Calculated properties

formula  space group  case  functional  remark  result
CH3 adlayer on the Mo(110) surface  -  1.12 nm² cell  RPBE//rev-vdW-DF2  -  mean adsorption energy per adsorbate (negative if bound) (10.7 per nm²) -1.25 eV
OH-terminated amorphous Al2O3 (7.2 OH nm⁻²)  -  reaction O-H* + MoO2Cl2 → O-MoO2Cl* + HCl at a full inhibitor layer of iodoethane (bound by EtI + H* → C2H5* + HI; 4.5 per nm²), 1.11 nm² cell, gas at 10 Pa  transition-state theory on HSE06-D3(BJ)//r2SCAN+rVV10  not checked against measurements; a higher saddle may lie on the way; an unconfirmed saddle; one patch of a glass that a learned potential made; the separated products may be too high; the slab has a lower form; with estimated vibrations  log10 of the net rate per site in s⁻¹, ignoring competing reactions (250 °C) 4.0; log10 of the net rate per site in s⁻¹, ignoring competing reactions (400 °C) 3.1; log10 of the net rate per site in s⁻¹, ignoring competing reactions (550 °C) 2.4
zirconium-doped R3m InGaZnO4 with a dopant concentration of 3.1×10²¹ cm⁻³ (25% of the gallium sites)  -  crystal with Ga and Zn in separate layers, periodic array of neutral dopants, at the undoped r2SCAN lattice, no spin-orbit coupling  DFT (r2SCAN)  the same calculation in HSE06 missed its lab check  rise of the absorption edge (undoped host with as many electrons in rigid bands) 1.984 eV; optical effective mass (undoped host with as many electrons in rigid bands) 0.659 m_e; unscreened plasma energy (undoped host with as many electrons in rigid bands) 2.53 eV
AlCl3/Rh(211)  -  -  r2SCAN+rVV10//rev-vdW-DF2  the same calculation in rev-vdW-DF2 missed its lab check on binding energies; some starts fell apart, so it may be short-lived; the slab's lower magnetic state isn't used  harmonic free energy of adsorption at 10 Pa (200 °C) -2.28 eV; harmonic free energy of adsorption at 10 Pa (300 °C) -2.03 eV; harmonic free energy of adsorption at 10 Pa (400 °C) -1.78 eV
the reaction Ru(cymene)(chd)* → Ru(cymene)* + chd* on Ru(10-15)  -  chd: 1,3-cyclohexadiene, cymene: p-cymene  harmonic transition-state theory on rev-vdW-DF2  this method missed its lab check on barriers  log10 of the forward rate constant in s⁻¹ (200 °C) 8.1; log10 of the forward rate constant in s⁻¹ (300 °C) 9.1; log10 of the forward rate constant in s⁻¹ (400 °C) 9.8; log10 of the backward rate constant in s⁻¹ (300 °C, per site at unit coverages) 2.4; log10 of the reaction probability per collision from the gas (300 °C) 0.0
rutile TiO2  P42/mnm  Al on Ti's site next to a vacancy of O, charge +2, spin 1/2, about C1 symmetry, nucleus: Ti with 6 O at 1.80 to 2.20 Å, 2.2 Å from the atom with the most spin  r2SCAN on HSE06 geometries  -  quadrupole coupling eQVzz/h of ⁴⁷Ti 19.4 MHz; net spin on the atom (in its Voronoi cell) -0.013 electrons
OH-terminated amorphous SiO2 (4.1 OH nm⁻²)  -  reaction O-[C4H12NSi]* + WF6 → O-WF5* + [C4H12NSi]F at a full inhibitor layer of bis(dimethylamino)dimethylsilane (bound by SiMe2(NMe2)2 + H* → SiC4H12N* + C2H7N; 2.1 per nm²), less one molecule per cell,, 1.45 nm² cell, gas at 10 Pa  transition-state theory on r2SCAN+rVV10  not checked against measurements; one patch of a glass that a learned potential made; the reference layer relaxed to a lower form; the slab has a lower form; with estimated vibrations  log10 of the prefactor of the reaction from the adsorbed state in s⁻¹ (400 °C) 11.2; log10 of the rate constant of the reaction from the adsorbed state in s⁻¹ (400 °C) -3.3
cubic Y2O3  Ia-3  Ge migration by the vacancy mechanism, path: the lowest for long-range travel, on Y's site, paired with a vacancy of Y, charge -2  hybrid DFT (HSE06)  a rival form or path lies close; not checked against measurements  migration volume (positive if pressure raises the barrier) -1.6 Å³; slope of the migration barrier with tensile biaxial strain in the (001) plane (minimum over orientations) -133 meV/%; slope of the migration barrier with tensile biaxial strain in the (001) plane (maximum over orientations) 133 meV/%; slope of the migration barrier with tensile strain under uniaxial stress along [110] (minimum over orientations) -76 meV/%; slope of the migration barrier with tensile strain under uniaxial stress along [110] (maximum over orientations) 75 meV/%
unsupported 6-cation-layer (100) slab cleaved from ferroelectric o-Hf0.5Zr0.5O2 (Pca21)  -  polar axis c, Hf and Zr in alternate planes, with 1 HF taken up on each face per 26 Å² cell  r2SCAN+rVV10  not checked against measurements  effective coordination number in cation layer 1 (counted from the polarization's positive face) 6.2; effective coordination number in cation layer 2 (counted from the polarization's positive face) 6.6; effective coordination number in cation layer 3 (counted from the polarization's positive face) 6.7; effective coordination number in cation layer 4 (counted from the polarization's positive face) 6.7; effective coordination number in cation layer 5 (counted from the polarization's positive face) 6.6; effective coordination number in cation layer 6 (counted from the polarization's positive face) 6.1
diamond cubic Si  Fd-3m  C on Si's site next to Pt on Si's site, charge -1, spin 1/2, about Cs symmetry, nucleus: Pt with 1 C at 2.19 Å and 3 Si at 2.34 to 2.40 Å, part of the defect and with the most spin  PBEsol on HSE06 geometries  -  net spin on the atom (in its Voronoi cell) 0.139 electrons
otherwise H-covered Si0.25Ge0.75(001)-2×1  -  reaction Si2H6(g) → SiH3* + SiH3* (dissociative adsorption) at the two atoms of one dimer (bare Si and bare Si), 2.51 nm² cell  r2SCAN+rVV10  one random arrangement of the alloy  zero-point correction to the activation barrier (from the adsorbed state) -0.06 eV; zero-point correction to the transition-state energy (relative to the separated reactants) -0.03 eV; zero-point correction to the adsorption energy before reaction 0.03 eV; zero-point correction to the reaction energy (from the separated reactants to the product) 0.04 eV
dissociative electron attachment to gas-phase HfCl2(NH2) producing HfCl2⁻ and NH2  -  -  ωB97M-V//ωB97X-D3(BJ)  not checked against measurements  thermochemical threshold energy at 0 K 3.17 eV
clean NiAl(110)  -  F atom (bonded to Al of the surface) of reacted CF3 (split into CF2 (on Ni) and F (on Al)), coverage 1.08 per nm²  PBEsol ΔSCF on r2SCAN+rVV10 geometries  not checked against measurements; other products may be lower  core-level F 1s binding-energy shift (relative to F bonded to H in gaseous HF, after adding the adsorbate-free surface's work function) -5.98 eV
2-atom Ni cluster on bare NiSi(010), in the setting Pnma, whose b is the shortest axis  -  lowest form found, including any reaction with the surface  r2SCAN+rVV10  may include a change of the surface itself; it reacts with the surface, and a lower structure may well be missing; the thin slab distorts; the surface is metastable, as it has a lower form  shortest Ni-Ni distance within the cluster 2.89 Å; shortest distance to a surface Si atom 2.20 Å; net Bader charge on the cluster -0.69 e; net Hirshfeld spin moment on the cluster 0.0 μB; adhesion energy against the free cluster frozen in this shape (positive if bound) 9.48 eV
Al  Fm-3m  free-standing 1.27 nm diameter [100] nanowire, 32 atoms per repeat, 300 K, current along the wire  RPBE on rescaled r2SCAN geometries  not checked against measurements  ballistic conductance (Fermi level shifted by -0.2 eV) 17.7 G₀; ballistic conductance (Fermi level shifted by -0.1 eV) 20.0 G₀; ballistic conductance (Fermi level shifted by +0.1 eV) 23.0 G₀; ballistic conductance (Fermi level shifted by +0.2 eV) 17.9 G₀
cluster of 3 Ru atoms on W(110)  -  unreacted with the surface  DFT (PBEsol)  the same calculation in r2SCAN+rVV10 missed its lab check  energy of the heaped or upright form less the flat-lying form 3.85 eV
gas-phase dissociative ionization e⁻ + TiCl3(OPh) → TiCl2(OPh) + Cl⁺ + 2 e⁻  -  -  ωB97M-V//ωB97X-D3(BJ)  not checked against measurements  thermochemical threshold energy at 0 K 16.74 eV
the Σ13 (320)[001] symmetric tilt grain boundary in fcc Ag  -  -  DFT (r2SCAN)  -  radius of the largest interstitial hole, to the nearest nucleus 2.27 Å
amorphous indium gallium zinc oxide with an atomic ratio of In:Ga:Zn = 1:2:1  -  Ga atom (bonded to 4 O; 3.46 Å from the defect) at interstitial H (charge -1; as H on metal; nearest metals Zn at 1.8 Å, In at 1.9 Å, Zn at 2.8 Å, Ga at 3.0 Å and Zn at 3.2 Å)  DFT (r2SCAN)  not checked against measurements; a learned potential made the glass; usually not the lowest form at this charge; includes a lasting rearrangement of the glass; without the cell's charged background, about 0.2 eV higher per unit of positive charge; with the core hole its sign may differ  initial-state Ga 1s binding-energy shift (relative to its element's mean in the defect-free film) -0.05 eV; initial-state Ga 1s binding-energy shift (relative to the same atom without the defect) -0.23 eV
gas-phase dissociative electron attachment e⁻ + C5F12 → n-C3F7⁻ + C2F5  -  parent molecule: perfluoropentane  r2SCAN-D4//ωB97X-D3(BJ)  not checked against measurements  thermochemical threshold energy at 0 K 1.58 eV
Cu2O(100) with 5.6 bridging OH per nm² (a model of copper's native oxide)  -  reaction O-H* + MoO2Br2 → O-MoO2Br* + HBr, 1.43 nm² cell  rev-vdW-DF2//r2SCAN+rVV10  r2SCAN+rVV10 missed its lab check on barriers; the path was followed in a higher electronic state  transition-state energy (relative to the separated reactants) -0.28 eV
Si2N2O  Cmc21  Zn on Si's site, charge +1, spin 3/2, about C1 symmetry, nucleus: O with 2 Si at 1.61 to 1.64 Å, 2.64 Å from the atom with the most spin  hybrid DFT (HSE06)  not fully relaxed  net p spin on the atom (in its PAW sphere) 0.022 electrons
polar orthorhombic (Pca21) HfO2 with uncompensated vacancies on 3.12% of the O sites  -  (001) film at 0% biaxial strain, Hf32O62 cell  DFT (PBEsol)  not checked against measurements  lattice constant a 5.227 Å; lattice constant b 5.014 Å; lattice constant c 5.023 Å
lanthanum-doped wurtzite Al0.75Sc0.25N (8.33% of cation sites)  -  (0001) film at -2% biaxial strain, one quasi-random Al32Sc12La4N48 cell  DFT (LDA)  not checked against measurements  static permittivity perpendicular to c (at fixed strain) 11.24; static permittivity along c (at fixed strain) 14.64
amorphous indium gallium zinc oxide with an atomic ratio of In:Ga:Zn = 4:2:3  -  O atom (of a hydroxyl; neighbours Zn at 2.12 Å (which has 4 O), In at 2.22 Å (6 O), In at 2.38 Å (4 O); H at 0.975 Å; 0.98 Å from the defect) at interstitial H (charge -1; as a hydroxyl; nearest metals Zn at 2.7 Å, Ga at 2.7 Å, Zn at 2.7 Å, In at 2.8 Å and In at 3.0 Å)  DFT (r2SCAN)  such values missed their lab check; a learned potential made the glass; metals trap two of the electrons, and in HSE06 such forms are almost never as stable as charge +1; includes a lasting rearrangement of the glass  quadrupole coupling C_Q of ¹⁷O -5.48 MHz; field-gradient asymmetry η 0.59
β-Si3N4(0001) with 6.0 NH2 and 6.0 NH per nm²  -  band of the rock of NH2 bonded to Si (4 modes per cell) at the reacting site before the step N-H* + SiMe3(NMe2) → N-SiMe2(NMe2)* + CH4, 1.5 nm² cell  DFT (PBEsol)  not checked against measurements  infrared intensity (per cell, field normal to the surface) 2.5 km/mol
aqueous reaction of water with the Y2O3 model cluster YCl2(H2O)-OY(OH)2(H2O) that breaks the Y–O bond  -  3 further explicit waters, in pure water, hydrolysis  B3LYP-D4/C-PCM  this method missed its lab check; the metal has fewer neighbors than in many solids, so may react far more easily than its film; the metal may hold too few waters; ωB97M-V's barriers on metals are below measured ones; forms with a further bridge, which can be much lower, were left out  Gibbs energy rise at 25 °C (between the two points that set ωB97M-V's barrier) 40.6 kJ/mol
RuAl(110) bearing 4.0 F per nm² on the terrace  -  etch step *AlF + *F → AlF2(g) (the Al is an adatom, and takes F from the terrace), 1.00 nm² cell  transition-state theory on RPBE//r2SCAN+rVV10  not checked against measurements; a higher saddle may lie on the way; its electronic state is in doubt; r2SCAN+rVV10's magnetism here may be an artefact; the products lie above the transition state  log10 of the rate constant of crossing the barrier in s⁻¹ (25 °C) 11.0; log10 of the rate constant of crossing the barrier in s⁻¹ (250 °C) 11.8; log10 of the rate constant of crossing the barrier in s⁻¹ (600 °C) 12.3
parallel bilayer of SnS2 sliding from AbC AbC to AbC BcA stacking  -  sites lettered from the bottom, anions in capitals  DFT (LDA)  not checked against measurements; the LDA lacks long-range dispersion  interlayer binding energy (in AbC AbC stacking) 11.11 meV/Å²
amorphous In-Ga-Zn oxide (In:Ga:Zn = 2:2:1)  -  O atom (bonded to 2 In and 1 Zn at 1.98 to 2.06 Å), defect-free, quenched sample 2  r2SCAN with semicore states  such values missed their lab check; a learned potential made the glass  quadrupole coupling C_Q of ¹⁷O 5.25 MHz
Cd-doped, O-deficient tetragonal ZrO2 (P42/nmc) with Cd on 9.38% of cation sites and compensating vacancies on 4.69% of O sites  -  stress-free, one quasi-random Zr29Cd3O61 cell  DFT (LDA)  not checked against measurements  mean optical permittivity 5.47
gallium(III) arsenide  -  Y substituting for Ga (Y_Ga)  r2SCAN with HSE06 band edges  -  only stable charge 0.00 e